Simulation summary

| formula | case | functional | remark | result |
|---|---|---|---|---|
| bare tungsten(110) | reaction MoCp2H2 → MoH(C5H5)2* + H* (MoCp2H2 = bis(cyclopentadienyl)dihydridomolybdenum) at a full inhibitor layer of bis(dimethylamino)dimethylsilane (bound by SiMe2(NMe2)2 → SiC4H12N* + C2H6N*; 1.3 per nm²), less one molecule per cell,, lateral cell area 1.48 nm², under 10 Pa of gas | transition-state theory on r2SCAN+rVV10 | not checked against measurements; assumes that the H is carried off; with estimated vibrations | log₁₀ of the net reaction rate per surface site (s⁻¹) at 150 °C, side reactions ignored 4.2; log₁₀ of the net reaction rate per surface site (s⁻¹) at 250 °C, side reactions ignored 4.2; log₁₀ of the net reaction rate per surface site (s⁻¹) at 350 °C, side reactions ignored 4.1 |
| bare ruthenium(0001) | reaction Ru(EtCp)(NC4H4) → Ru(EtCp)* + NC4H4* (Ru(EtCp)(NC4H4) = (ethylcyclopentadienyl)(pyrrolyl)ruthenium) at a full inhibitor layer of acetic acid (bound by AcOH → C2H3O2* + ½ H2; 7.6 per nm²), lateral cell area 1.57 nm², under 10 Pa of gas | transition-state theory on r2SCAN+rVV10 | not checked against measurements; a structure isn't fully relaxed; a surface atom is drawn up, over an unknown barrier; from a constrained structure, not a true saddle; its electronic state is in doubt; the final products' energy is unknown; the inhibitors move aside, over an unknown barrier; with estimated vibrations | log₁₀ of the net reaction rate per surface site (s⁻¹) at 150 °C, side reactions ignored -90.7; log₁₀ of the net reaction rate per surface site (s⁻¹) at 250 °C, side reactions ignored -73.6; log₁₀ of the net reaction rate per surface site (s⁻¹) at 350 °C, side reactions ignored -61.9 |
| methylated amorphous SiO2 (a model of SiOCH), with 2.8 Si-CH3 and 1.4 OH per nm² | reaction O-[C3H9Si]* + TaCl5 → O-TaCl4* + [C3H9Si]Cl at a full inhibitor layer of (dimethylamino)trimethylsilane (bound by SiMe3(NMe2) + H* → SiC3H9* + C2H7N; 0.7 per nm²), 1.45 nm² cell, gas at 10 Pa | transition-state theory on r2SCAN+rVV10 | not checked against measurements; one patch of a glass that a learned potential made; the slab may have a lower form; with estimated vibrations | log₁₀ of the net reaction rate per surface site (s⁻¹) at 250 °C, side reactions ignored -12.4; log₁₀ of the net reaction rate per surface site (s⁻¹) at 400 °C, side reactions ignored -9.8; log₁₀ of the net reaction rate per surface site (s⁻¹) at 550 °C, side reactions ignored -8.1 |
| a-TiO₂ (4.1 OH/nm²) | reaction O-H* + butanal → O-(butanal·H)*, lateral cell area 1.46 nm², under 10 Pa of gas | transition-state theory on ωB97M-V//r2SCAN+rVV10 | r2SCAN+rVV10 missed its lab check on sticking probabilities; one patch of a glass that a learned potential made; the product can fall back, so it assumes a further step that takes 1 s | log₁₀ of the net reaction rate per surface site (s⁻¹) at 150 °C, side reactions ignored -4.9; log₁₀ of the net reaction rate per surface site (s⁻¹) at 250 °C, side reactions ignored -6.5; log₁₀ of the net reaction rate per surface site (s⁻¹) at 350 °C, side reactions ignored -7.7; log₁₀ of the net reaction rate per surface site (s⁻¹) at 450 °C, side reactions ignored -8.6 |
| TiN (100), bare | reaction [C5H4N]* + Mo(PhEt)2 → [C5H4N]Mo(PhEt)* + PhEt (Mo(PhEt)2 = bis(ethylbenzene)molybdenum) at a full inhibitor layer of pyridine (bound by pyridine → C5H4N* + ½ H2; 4.5 per nm²), less one molecule per cell,, lateral cell area 1.78 nm², under 10 Pa of gas | transition-state theory on r2SCAN+rVV10 | not checked against measurements; a spectator ligand has slipped on or left its metal; a structure isn't fully relaxed; from a constrained structure, not a true saddle; with estimated vibrations | log₁₀ of the net reaction rate per surface site (s⁻¹) at 150 °C, side reactions ignored -24.4; log₁₀ of the net reaction rate per surface site (s⁻¹) at 250 °C, side reactions ignored -20.1; log₁₀ of the net reaction rate per surface site (s⁻¹) at 350 °C, side reactions ignored -17.2 |
| monoclinic HfO₂(-111) chlorinated to 2.3 Cl/nm² at terminal sites and 6.9 Cl/nm² at bridging sites | reaction Cl* + BuSH → SBu* + HCl (BuSH = butanethiol), lateral cell area 1.31 nm², under 10 Pa of gas | transition-state theory on r2SCAN+rVV10 | this method missed its lab check on sticking probabilities; includes the strain of a crowded layer | log₁₀ of the net reaction rate per surface site (s⁻¹) at 150 °C, side reactions ignored -16.2; log₁₀ of the net reaction rate per surface site (s⁻¹) at 250 °C, side reactions ignored -13.5; log₁₀ of the net reaction rate per surface site (s⁻¹) at 350 °C, side reactions ignored -11.6; log₁₀ of the net reaction rate per surface site (s⁻¹) at 450 °C, side reactions ignored -10.2 |
| a-Al₂O₃ (7.2 OH/nm²) | reaction O-H* + WCl5 → O-WCl4* + HCl at a full inhibitor layer of acetic acid (bound by AcOH + OH* → C2H3O2* + H2O; 5.4 per nm²), lateral cell area 1.11 nm², under 10 Pa of gas | transition-state theory on rev-vdW-DF2//r2SCAN+rVV10 | not checked against measurements; a surface atom is drawn up, over an unknown barrier; an unconfirmed saddle; one patch of a glass that a learned potential made; other bonds change too; the reference layer relaxed to a lower form; the slab has a lower form; with estimated vibrations | log₁₀ of the net reaction rate per surface site (s⁻¹) at 250 °C, side reactions ignored -17.8; log₁₀ of the net reaction rate per surface site (s⁻¹) at 400 °C, side reactions ignored -14.0; log₁₀ of the net reaction rate per surface site (s⁻¹) at 550 °C, side reactions ignored -11.5 |
| amorphous Si₃N₄ film surface with NH₂ and NH site densities of 4.3 and 4.3 nm⁻², respectively | reaction N-H* + IiPr → N* and (IiPr·H)* (IiPr = 1,3-diisopropylimidazol-2-ylidene), lateral cell area 2.33 nm², under 10 Pa of gas | transition-state theory on HSE06-D3(BJ)//r2SCAN+rVV10 | r2SCAN+rVV10 missed its lab check on sticking probabilities; its edge-sharing tetrahedra may be unusually reactive; one patch of a glass that a learned potential made; the product can fall back, so it assumes a further step that takes 1 s; the slab has a lower form | log₁₀ of the net reaction rate per surface site (s⁻¹) at 150 °C, side reactions ignored -5.4; log₁₀ of the net reaction rate per surface site (s⁻¹) at 250 °C, side reactions ignored -6.9; log₁₀ of the net reaction rate per surface site (s⁻¹) at 350 °C, side reactions ignored -8.0; log₁₀ of the net reaction rate per surface site (s⁻¹) at 450 °C, side reactions ignored -8.8 |
| a-Ta₂O₅ (4.7 OH/nm²) | reaction [C4H9O3P]H* + MoCl5 → [C4H9O3P]MoCl4* + HCl at a full inhibitor layer of butylphosphonic acid (bound by BuPO3H2 + OH* → PC4H10O3* + H2O; 4.7 per nm²), lateral cell area 1.27 nm², under 10 Pa of gas | transition-state theory on optB88-vdW//r2SCAN+rVV10 | not checked against measurements; an unconfirmed saddle; one patch of a glass that a learned potential made; the slab has a lower form; with estimated vibrations | log₁₀ of the net reaction rate per surface site (s⁻¹) at 250 °C, side reactions ignored -15.9; log₁₀ of the net reaction rate per surface site (s⁻¹) at 400 °C, side reactions ignored -12.3; log₁₀ of the net reaction rate per surface site (s⁻¹) at 550 °C, side reactions ignored -10.0 |